## GeSi5 (P3m1), -1% uniaxial strain along [0001]
DFT (PBE) results
conduction-band effective mass: 0.28 m_e

## ScTlMo2O8 (P-3m1)
GLLB-SC results
remark: doubtful
conduction-band effective mass: 1.95 m_e

## AlInGa2Zn2O8 (Pm), -1.5% uniaxial strain along [100]
DFT (PBEsol) results
conduction-band effective mass: 0.22 m_e

## KInP2S7 (C2), -2.25% biaxial strain in the (001) plane
DFT-LDA results
conduction-band effective mass: 1.23 m_e

## ordered AlP0.6As0.4 (R3m), on the lattice of Ga5P3As2
DFT (PBEsol) results
conduction-band effective mass: 0.32 m_e

## Al2TaNbO8 (Pnc2), +1.5% biaxial strain in the (100) plane
r2SCAN meta-GGA results
conduction-band effective mass: 1.15 m_e

## InAlSeTe (P3m1)
DFT-LDA results
remark: doubtful: the gap is so narrow that the bands may be inverted
conduction-band effective mass: 0.10 m_e

## Ga2B2N3As (Pmm2)
DFT-LDA results
conduction-band effective mass: 0.53 m_e

## Pb2LaTaO6 (C2/m)
revPBE results
conduction-band effective mass: 0.38 m_e

## InAl2P3 (Cm)
DFT (PBEsol) results
remark: doubtful
conduction-band effective mass: 0.35 m_e

## WMoTe4 (Pmma)
optB88-vdW results
conduction-band effective mass: 0.63 m_e

## 3R-MoSSe (R3m), -1% uniaxial strain along [11-20]
PBE+D3(BJ) results
remark: doubtful
conduction-band effective mass: 0.58 m_e

## GeSi2O6 (C222), +1% uniaxial strain along [001]
DFT (PBEsol) results
conduction-band effective mass: 0.54 m_e

## GaAl2BN4 (Fmm2)
DFT (PBE) results
conduction-band effective mass: 0.41 m_e

## Sn5MgO6 (P4mm), +1.5% biaxial strain in the (001) plane
SCAN results
conduction-band effective mass: 0.37 m_e

## HfSiC2 (P3m1)
DFT (PBE) results
conduction-band effective mass: 0.57 m_e

## In2Al3N5 (R-3m), +2.4% biaxial strain in the (0001) plane, other dimensions held
DFT (PBE) results
conduction-band effective mass: 0.17 m_e

## Ag2Al2SeS3 (C2), +3% biaxial strain in the (001) plane, other dimensions held
DFT (PBEsol) results
conduction-band effective mass: 0.18 m_e

## CaTiMoO6 (P312)
DFT (PBEsol) results
conduction-band effective mass: 2.37 m_e

## InGaO3 (R32), -1.2% biaxial strain in the (0001) plane
DFT (PBE) results
conduction-band effective mass: 0.17 m_e

## MgZnCl4 (C2/m), -0.8% biaxial strain in the (100) plane
PBEsol+D3 results
conduction-band effective mass: 0.41 m_e

## LiVS3 (R3c)
DFT (PBE) results
conduction-band effective mass: 1.34 m_e

## ordered Si0.5Ge0.5 (R-3m)
DFT (PBEsol) results
conduction-band effective mass: 0.26 m_e

## ordered Cd0.5Zn0.5S (P3m1), +4.5% biaxial strain in the (11-20) plane, other dimensions held
DFT-LDA results
conduction-band effective mass: 0.12 m_e

## CuScCl4 (P2/m), on the lattice of CuInCl4
r2SCAN meta-GGA results
remark: doubtful
conduction-band effective mass: 1.85 m_e

## Sc2InAlO6 (R3), +1% biaxial strain in the (0001) plane
DFT (PBE) results
conduction-band effective mass: 0.46 m_e

## BiMnS3 (C2/m), +2.25% biaxial strain in the (010) plane, other dimensions held
DFT-LDA results
conduction-band effective mass: 0.54 m_e

## Al7Te10 (R32), +1% biaxial strain in the (10-10) plane
DFT (PBEsol) results
remark: doubtful: the k-points may have missed a band edge, or a crossing of bands
conduction-band effective mass: 0.66 m_e

## KBiO2 (R-3m)
DFT (PBE) results
conduction-band effective mass: 0.35 m_e

## KBiHf2O6 (Pmm2), +3% uniaxial strain along [010], other dimensions held
DFT (PBE) results
remark: doubtful
conduction-band effective mass: 1.28 m_e

## GaBiO3 (R-3c)
revPBE results
conduction-band effective mass: 0.45 m_e

## baria (BaO) (P4/nmm), on the lattice of PbO
PBE+D3(BJ) results
conduction-band effective mass: 0.46 m_e
experimental value: unstrained BaO (phase not stated): electron mass = 0.86 m_e (500 to 700 K, polaron, Hall mobility)